- Si dangling bond (backed by three O) with added OH near the interface of SiO2 on Si(110), 4.3 Å into the a-SiO2 from interface 2: HSE (remark: one site in one model; the site was built around H, so may be tight; a lower structure may be missing; not checked against measurements) binding energy (positive if bound) relative to a free OH radical (charge 0 before and after) 5.94 eV, binding energy (positive if bound) relative to a free OH radical (Fermi level at the VBM of Si) 5.09 eV, binding energy (positive if bound) relative to a free OH radical (Fermi level at mid-gap of Si) 5.66 eV, binding energy (positive if bound) relative to a free OH radical (Fermi level at the CBM of Si) 5.94 eV